Formula & Space group & System & Theory & Remark & Result \\
\hline
monoclinic ordered PbZr0.5Ti0.5O3 & Cm & (010) biaxial strain, ε = -4.5% & HSE06 & - & maximum first-shell Ti–neighbour separation r_max 1.862 Å; ε⊥ (normal to the (010) plane) 3.134 % \\
monoclinic TiPtSSe3 & Pm & (100) biaxial strain, ε = -0.75% & r2SCAN+D3(BJ) & - & maximum first-shell Ti–neighbour separation r_max 2.652 Å; ε⊥ (normal to the (100) plane) 0.747 % \\
orthorhombic Sc3Zr2TiCo6 & Cmmm & (001) biaxial strain, ε = -2.4% & r2SCAN & doubtful & maximum first-shell Ti–neighbour separation r_max 2.642 Å; ε⊥ (normal to the (001) plane) 1.487 % \\
C54 titanium disilicide & Fddd & (010) biaxial strain, ε = +2% & r2SCAN & - & maximum first-shell Ti–neighbour separation r_max 2.779 Å; ε⊥ (normal to the (010) plane) -0.253 % \\
monoclinic strontium titanium oxide & P2_1/m & uniaxial strain ε = -1.5% along [001] & r2SCAN & - & maximum first-shell Ti–neighbour separation r_max 2.015 Å \\
orthorhombic Ti4ZnCoN2 & Amm2 & (010) biaxial strain, ε = +2.4% & PBEsol & - & maximum first-shell Ti–neighbour separation r_max 2.134 Å; ε⊥ (normal to the (010) plane) -1.155 % \\
Ti4N3 & Cmmm & - & r2SCAN & - & maximum first-shell Ti–neighbour separation r_max 2.114 Å \\
C54 titanium digermanide & - & uniaxial strain ε = -1% along [001] & r2SCAN & - & maximum first-shell Ti–neighbour separation r_max 2.923 Å; average Poisson strain 0.247 % \\
triclinic TiAgF6 & P-1 & (001) biaxial strain, ε = +1% & r2SCAN & - & maximum first-shell Ti–neighbour separation r_max 1.900 Å \\
alpha-PbO2-type titania & - & (001) biaxial strain, ε = -0.5% & r2SCAN & - & maximum first-shell Ti–neighbour separation r_max 2.084 Å; ε⊥ (normal to the (001) plane) 0.421 % \\
orthorhombic MgZrTiO5 & Cmc2_1 & 4 GPa & r2SCAN & - & maximum first-shell Ti–neighbour separation r_max 2.165 Å; volume strain εV -2.338 % \\